Q: What does DFT-PBEsol give for MgGeN2 in R-3m (-1% uniaxial strain along [11-20])?
A: The lowest zone-centre optic mode frequency (negative when imaginary) is 210.2 cm⁻¹, the κ_L perpendicular to c at 300 K is 21.22 W/(m·K) and the average κ_L at 300 K (isotopically pure) is 20.47 W/(m·K).

Q: What does PET-OMat-S (machine-learned potential) give for BaCaMo4O8 in Amm2 (+2.4% uniaxial strain along [001]) (remark: doubtful: it relaxed to a cell whose proportions differ from the given one's by over 8%)?
A: The lowest zone-centre optic mode frequency (negative when imaginary) is 66.04 cm⁻¹.

Q: What does DFT (LDA) give for Li2H4O2BrI in Pmm2?
A: The lowest zone-centre optic mode frequency (negative when imaginary) is 49.41 cm⁻¹, the one-third of the trace of the high-frequency dielectric tensor is 3.410 and the directionally averaged long-wavelength refractive index is 1.847.

Task: estimate the HSEsol result for AgCd2AlTe4 in I-42m (at 1.5 GPa).
Answer: lowest zone-centre optic mode frequency (negative when imaginary) 31.98 cm⁻¹

Q: What does DFT-PBEsol give for TiPtAl in P63/mmc (-1.2% uniaxial strain along [11-20])?
A: The lowest zone-centre optic mode frequency (negative when imaginary) is 80.21 cm⁻¹.

Q: What does DFT-r2SCAN give for BeHg2Zn2S5 in R3m?
A: The lowest zone-centre optic mode frequency (negative when imaginary) is 21.37 cm⁻¹, the lattice thermal conductivity (κ_xx + κ_yy + κ_zz)/3 at 300 K is 1.496 W/(m·K), the κ_L perpendicular to c at 300 K is 1.985 W/(m·K) and the average κ_L at 300 K (isotopically pure) is 1.519 W/(m·K).

Task: estimate the DFT-r2SCAN result for BaSr3Cu4Sb4 in C2/m.
Answer: lowest zone-centre optic mode frequency (negative when imaginary) 62.44 cm⁻¹

Task: estimate the SevenNet-0 (machine-learned potential) result for YAg5Sb in P4/mmm (remark: doubtful: it relaxed to a cell whose proportions differ from the given one's by over 8%).
Answer: lowest zone-centre optic mode frequency (negative when imaginary) 52.62 cm⁻¹

Q: What does GFN1-xTB (tight binding) give for HfW4Se10 in P-3m1?
A: The lowest zone-centre optic mode frequency (negative when imaginary) is 13.52 cm⁻¹.

Q: What does DFT-HSE06 give for Li2AlIrO4 in P2/m?
A: The lowest zone-centre optic mode frequency (negative when imaginary) is 122.6 cm⁻¹.

Q: What does MACE-MPA-0 (machine-learned potential) give for SrZn2Al2 in P4/mmm?
A: The lowest zone-centre optic mode frequency (negative when imaginary) is 105.3 cm⁻¹.

Task: estimate the DFT-PBEsol result for RuAg in P4/mmm.
Answer: lowest zone-centre optic mode frequency (negative when imaginary) 131.2 cm⁻¹

Task: estimate the DFT-r2SCAN result for Ca2LaNbO6 in R3 (-1% biaxial strain in the (0001) plane).
Answer: lowest zone-centre optic mode frequency (negative when imaginary) 132.0 cm⁻¹, one-third of the trace of the high-frequency dielectric tensor 4.148, directionally averaged long-wavelength refractive index 2.037 and signed birefringence (n_ε − n_ω) -0.041

Q: What does DFT (LDA) give for TiTe2 in P63/mmc?
A: The lowest zone-centre optic mode frequency (negative when imaginary) is 27.58 cm⁻¹.

Q: What does MACE-MPA-0 (machine-learned potential) give for La2Mn2O3Te2 in I4/mmm (-0.8% biaxial strain in the (100) plane)?
A: The lowest zone-centre optic mode frequency (negative when imaginary) is 70.70 cm⁻¹.

Task: estimate the DFT-r2SCAN result for CdZn2SeTe2 in P2 (-1.2% uniaxial strain along [010]).
Answer: lowest zone-centre optic mode frequency (negative when imaginary) 28.04 cm⁻¹